First-principles data

| Compound | Symmetry | Theory | Square of the largest thickness-shear coupling factor k [%] | Largest effective e31 of a substrate-clamped film [C m⁻²] | (e31,f²/ε)_max [GPa] |
|---|---|---|---|---|---|
| CdZnTeSe | Cc | r²SCAN+rVV10 and r²SCAN | 0.4 | 0.10 | 0.11 |
| Bi4Ge3O12 | I-43d | r2SCAN meta-GGA | 0.0 | 0.03 | 0 |
| La3AlS6 | Cmc2_1 | r²SCAN+rVV10 and r²SCAN | 0.2 | 0.14 | 0.18 |
| Al2Te2Se | Imm2 | r²SCAN+rVV10 and r²SCAN | 3.3 | 0.17 | 0.37 |
| In2TeS2 | I4_1md | r²SCAN+rVV10 and r²SCAN | 2.9 | 0.21 | 0.7 |
| La3CoO6 | Cmc2_1 | r²SCAN+U and HSE06 | 0.2 | 0.37 | 0.83 |
| CdZnS2 | Cm | r2SCAN meta-GGA | 2.3 | 0.27 | 0.91 |
| Ag3VSe4 | P-43m | r²SCAN+rVV10 and r²SCAN | 4.3 | 0.19 | 0.61 |
| InSbSe | Cm | r²SCAN+rVV10 and r²SCAN | 1.5 | 0.10 | 0.1 |
| Zn8Se7S | F-43m | r2SCAN meta-GGA | 0.0 | 0.01 | 0 |
| SmCrO4 | I4_122 | r²SCAN+U and HSE06 | 0.2 | 0.16 | 0.28 |
| half-Heusler ErAuSn | F-43m | r2SCAN meta-GGA | 1.5 | 0.40 | 0.88 |
| CuGaGeS4 | I-4 | r2SCAN meta-GGA | 0.4 | 0.13 | 0.2 |
| NbV2O6 | P1 | r²SCAN+U and HSE06 | 7.5 | 1.09 | 5.6 |
| Nd3Sb5O12 | I-43m | r2SCAN meta-GGA | 1.0 | 0.29 | 0.5 |
| Ta2FePdSn2 | I-42d | r2SCAN meta-GGA | 6.4 | 1.59 | 8.3 |
| KLaP4O12 | P21 | r2SCAN meta-GGA | 1.3 | 0.23 | 0.84 |
| Cs3BiO3 | P2_13 | r²SCAN+rVV10 and r²SCAN | 0.9 | 0.09 | 0.11 |
| MnZrSnO6 | P4_2nm | r²SCAN+U and HSE06 | 0.0 | 0.12 | 0.09 |
| Mg2ScWO6 | P1 | r²SCAN+U and HSE06 | 4.9 | 1.22 | 8.7 |
| MgCdZn2Se4 | I-42m | r²SCAN+rVV10 and r²SCAN | 1.3 | 0.18 | 0.4 |
| Na6ZnS4 | P6_3mc | r2SCAN meta-GGA | 4.9 | 0.33 | 1.4 |
| AgB2O4 | I-42d | r²SCAN and HSE06 | 0.4 | 0.20 | 0.63 |
| MgZrWO6 | P42nm | r2SCAN meta-GGA | 0.3 | 0.30 | 0.24 |